Simulation summary

DFT (PBEsol) run on 15R-silicon carbide finished: lattice constant a = 3.079 Å, lattice constant c = 37.77 Å, density = 3.221 g/cm³, mean distance to the nearest neighbour = 1.885 Å, shortest distance from Si to another atom = 1.884 Å [experiment: a = 3.08, c = 37.82 Å (15R), density = 3.21 g/cm³ (15R)]
DFT (PBE) run on Ni3 Pd2 Pt1 Si3 in Amm2, +1.6% biaxial strain in the (010) plane finished: lattice constant a = 3.565 Å, lattice constant b = 10.43 Å, lattice constant c = 6.287 Å, density = 9.496 g/cm³, mean distance to the nearest neighbour = 2.366 Å, shortest distance from Si to its first shell of neighbours = 2.314 Å
DFT (PBEsol) run on silica in Fddd, +0.5% uniaxial strain along [100] finished: lattice constant a = 4.762 Å, lattice constant b = 9.480 Å, lattice constant c = 14.76 Å, density = 2.396 g/cm³, mean distance to the nearest neighbour = 1.617 Å, shortest distance from O to its first shell of neighbours = 1.611 Å [experiment: unstrained SiO2 (low moganite, C2/c): density = 2.62 g/cm³ (298 K, crystallographic)]
rev-vdW-DF2 run on Re1 Se4 Ta1 in P-3m1, at 6 GPa finished: lattice constant a = 3.322 Å, lattice constant c = 24.09 Å, density = 9.853 g/cm³, mean distance to the nearest neighbour = 2.543 Å, mean distance from the Se site to its 3 nearest neighbours = 2.544 Å
DFT (PBE) run on BaSnZr2O6 in Pmm2, -1.2% biaxial strain in the (010) plane finished: lattice constant a = 4.148 Å, lattice constant b = 8.473 Å, lattice constant c = 4.226 Å, density = 5.974 g/cm³, mean distance to the nearest neighbour = 2.167 Å, shortest distance from Sn to its first shell of neighbours = 2.382 Å
DFT (PBE) run on Mn12 P7 Sc2 in P-6 finished: lattice constant a = 9.328 Å, lattice constant c = 3.430 Å
DFT-LDA run on Ag2 Cu7 Ni1 Pt2 in Pmm2, +2% biaxial strain in the (001) plane finished: lattice constant a = 3.720 Å, lattice constant b = 3.759 Å, lattice constant c = 10.73 Å, density = 12.27 g/cm³, mean distance to the nearest neighbour = 2.553 Å, shortest distance from Pt to its first shell of neighbours = 2.534 Å
DFT (PBEsol) run on molybdenum trichloride, two-dimensional structure (remark: not the ground state) finished: lattice constant a = 6.068 Å, lattice constant b = 9.532 Å, mean distance to the nearest neighbour = 2.382 Å, height between the outermost atoms = 3.394 Å, shortest distance from Mo to its first shell of neighbours = 2.354 Å, longest distance from Mo to its first shell of neighbours = 2.561 Å
PBE+D3(BJ) run on S7 Se1 Ta1 W3 in P3m1, -3% biaxial strain in the (0001) plane finished: lattice constant a = 3.109 Å, lattice constant c = 24.54 Å, density = 8.372 g/cm³, mean distance to the nearest neighbour = 2.414 Å, shortest distance from W to its first shell of neighbours = 2.390 Å, longest distance from W to its first shell of neighbours = 2.517 Å
PBE+D3(BJ) run on ordered Hf₀.₅Ti₀.₅GeO₄ in Pmm2, +1% uniaxial strain along [010] finished: lattice constant a = 3.059 Å, lattice constant b = 3.717 Å, lattice constant c = 11.87 Å, density = 6.148 g/cm³, mean distance to the nearest neighbour = 1.891 Å, shortest distance from O to its first shell of neighbours = 1.808 Å
DFT (PBE) run on In2 Lu1 Tm1 in Fm-3m finished: lattice constant a = 7.496 Å, density = 9.044 g/cm³, mean distance to the nearest neighbour = 3.246 Å
rVV10 run on Cd1 O2 Sn1 in P4/nmm, at 2 GPa finished: lattice constant a = 4.063 Å, lattice constant c = 7.847 Å, density = 6.746 g/cm³, mean distance to the nearest neighbour = 2.247 Å, shortest distance from O to its first shell of neighbours = 2.229 Å, longest distance from O to its first shell of neighbours = 2.303 Å